PBEsol on HSE06 geometries gives a cobalt-for-silicon substitution in 4H-silicon carbide (4H polytype, charge -2, spin 3/2, on the hexagonal site of Si, about C3v symmetry, nucleus: C with 4 Si at 1.87 to 1.91 Å, 4.78 Å from the atom with the most spin, mean of 3 alike) a carbon-13 contact hyperfine coupling of 2.23 MHz, a b(¹³C) (where A∥ = a + 2b) of 0.34 MHz and an integrated spin magnetization in the atom's Voronoi volume of 0.007 electrons.
transition-state theory on rev-vdW-DF2//r2SCAN+rVV10 (no better than guessing on published processes) gives the initial uptake of Mo(CO)6 after the inhibitor benzaldehyde (100 Pa; a full layer wherever it stays) on bare W(110) vs. amorphous Si3N4 (4.3 nm⁻² NH2, 4.3 nm⁻² NH) (partial pressure of the precursor: 10 Pa) (remark: this method missed its lab check on sticking probabilities; first steps on ideal surfaces, not a film's selectivity; one patch of a glass that a learned potential made; the slab has a lower form; this approach missed its lab check on selectivity; uptake on W(110) is rough) a log10[uptake rate on W(110) / uptake rate on Si3N4] at 150 °C of 2.8, a log10[uptake rate on W(110) / uptake rate on Si3N4] at 250 °C of 1.8 and a log10[uptake rate on W(110) / uptake rate on Si3N4] at 350 °C of 1.0.
r2SCAN predicts that tetragonal ZrO2:Ti (P42/nmc, Ti at 6.25% of cations) (fully relaxed Zr30Ti2O64 supercell, one special quasi-random structure) (remark: not checked against measurements) has a shortest axis of the pseudocubic unit cell of 5.082 angstrom, an intermediate pseudocubic lattice parameter of 5.083 angstrom and a longest pseudocubic lattice parameter of 5.236 angstrom.
r2SCAN+rVV10 gives substitutional point defect Sb_B in an unsupported h-BN monolayer (remark: depends on the cell's size; not checked against measurements) a neutral formation energy referenced to solid Sb and α-B of 4.64 eV.